When the (010) surface of TiTaMo2 in Cmcm (8.9 Å film) is calculated with PET-OMAD-S (machine-learned potential), the surface energy γ is 2.6 J/m².
When ZrRhAs(010) in Pnma (7.8 Å slab) is calculated with MACE-MPA-0 (machine-learned potential), the surface energy γ is 1.6 J/m².
When the (110) surface of Fe3Ni8 in C2/m (9.5 Å film) is calculated with PBEsol, the surface energy γ is 3.0 J/m².
When Sc5AsSe5(100) in C2/m (17.1 Å slab) is calculated with r2SCAN+D3(BJ)-ATM+SOC (remark: doubtful: it includes the strain energy of another functional's geometry), the surface energy γ is 1.5 J/m².
When NiAu2(110) in I4/mmm (4.0 Å slab) is calculated with MACE-MPA-0 (machine-learned potential), the surface energy γ is 1.1 J/m².
We ran PBEsol on the (110) surface of Sc5Pd4Al in P4/mmm (4.6 Å film) and found that its surface energy γ is 1.3 J/m².
We ran BEEF-vdW on In4AlN3P2(11-20) in R3m (7.3 Å slab) (remark: doubtful: it includes the strain energy of another functional's geometry) and found that its surface energy γ is 0.4 J/m².
When SrPtGa3(100) in Cmcm (12.6 Å slab) is calculated with MACE-MPA-0 (machine-learned potential), the surface energy γ is 0.9 J/m².